DFT results

Li2CsCl2I [P21/m]
functional: HSE06
theoretical VBM–CBM gap: 5.88 eV

InIrCa2N [P4/mmm]
functional: PBEsol+SOC
theoretical VBM–CBM gap: 0.00 eV

Sn2MoHfS8 [C2/m]
functional: HSE03
theoretical VBM–CBM gap: 0.00 eV

RuPt2NiAl4 [Cmmm]
functional: HISS+SOC
theoretical VBM–CBM gap: 0.00 eV

CuKCl2 [I-42d], -1.5% (001) biaxial strain
functional: HSE06
theoretical VBM–CBM gap: 3.11 eV

Pd4HfLu3 [Cm], under uniaxial strain of +1.6% in the [001] direction, other dimensions fixed
functional: r2SCAN
theoretical VBM–CBM gap: 0.00 eV

Mg2AuNi [P4/mmm]
functional: HISS
theoretical VBM–CBM gap: 0.00 eV

SnLu4N2S [P-6m2]
functional: HSE06
theoretical VBM–CBM gap: 0.00 eV